DFT results

Q: What does rev-vdW-DF2 give for the reaction Al(hfac)(CH3)2* → Al(hfac)(CH3)* + CH3* on Al-terminated θ-CuAl2(001) (hfac: hexafluoroacetylacetonate) (remark: the barrier may be too low, as DFT didn't follow the whole path)?
A: The r(Al···C) of the scissile bond in the transition structure is 2.74 Å, the rigid-slab imaginary frequency at the first-order saddle point, given as a positive number is 103 1/cm, the net Bader charge of the adsorbate at the transition state is -2.32 e and the E_ZPE(TS) − E_ZPE(IS) is -0.01 eV.

Q: What does rev-vdW-DF2 give for the reaction Al(MeCp)(CH3)2* → Al(MeCp)(CH3)* + CH3* on Al/Sc-terminated Al3Sc(111)?
A: The r(Al···C) of the scissile bond in the transition structure is 2.46 Å, the rigid-slab imaginary frequency at the first-order saddle point, given as a positive number is 159 1/cm, the net Bader charge of the adsorbate at the transition state is -1.11 e and the E_ZPE(TS) − E_ZPE(IS) is -0.01 eV.

Task: estimate the rev-vdW-DF2 result for the reaction AlH(CH3)2* → AlH(CH3)* + CH3* on Al/Ir-terminated IrAl(110) (remark: it probably has a faster way to split).
Answer: r(Al···C) of the scissile bond in the transition structure 2.71 Å, rigid-slab imaginary frequency at the first-order saddle point, given as a positive number 164 1/cm, net Bader charge of the adsorbate at the transition state 0.44 e and E_ZPE(TS) − E_ZPE(IS) -0.01 eV

Task: estimate the rev-vdW-DF2 result for the Al(CH₂CHCH₂)(CH₃)* fragmentation step giving Al(CH₃)* + CH₂CHCH₂* on a RhAl(110) slab with an Al/Rh mixed termination.
Answer: r(Al···C) of the scissile bond in the transition structure 2.87 Å, rigid-slab imaginary frequency at the first-order saddle point, given as a positive number 86 1/cm, net Bader charge of the adsorbate at the transition state 0.37 e and E_ZPE(TS) − E_ZPE(IS) -0.01 eV

Q: What does rev-vdW-DF2 give for the reaction Al(acac)(CH3)* → Al(acac)* + CH3* on Al-terminated RuAl(100) (acac: acetylacetonate)?
A: The r(Al···C) of the scissile bond in the transition structure is 3.85 Å, the rigid-slab imaginary frequency at the first-order saddle point, given as a positive number is 236 1/cm, the net Bader charge of the adsorbate at the transition state is -2.21 e and the E_ZPE(TS) − E_ZPE(IS) is -0.06 eV.

Task: estimate the rev-vdW-DF2 result for the reaction Al(N(CH3)2)(Cp)* → Al(N(CH3)2)* + (Cp)* on Al-terminated Al3Ta(110).
Answer: r(Al···C) of the scissile bond in the transition structure 2.92 Å, rigid-slab imaginary frequency at the first-order saddle point, given as a positive number 74 1/cm and E_ZPE(TS) − E_ZPE(IS) -0.04 eV

Q: What does rev-vdW-DF2 give for the Al(CH₂CHCH₂)Cl* fragmentation step giving AlCl* + CH₂CHCH₂* on a NiAl(110) slab with an Al/Ni mixed termination (remark: the saddle has no imaginary mode on a rigid slab)?
A: The r(Al···C) of the scissile bond in the transition structure is 3.29 Å, the net Bader charge of the adsorbate at the transition state is -0.11 e and the E_ZPE(TS) − E_ZPE(IS) is -0.03 eV.

Q: What does rev-vdW-DF2 give for the reaction Al(CH3)Br2* → AlBr2* + CH3* on Al-terminated γ-TiAl(110)?
A: The r(Al···C) of the scissile bond in the transition structure is 2.67 Å, the rigid-slab imaginary frequency at the first-order saddle point, given as a positive number is 81 1/cm, the net Bader charge of the adsorbate at the transition state is -1.45 e and the E_ZPE(TS) − E_ZPE(IS) is -0.01 eV.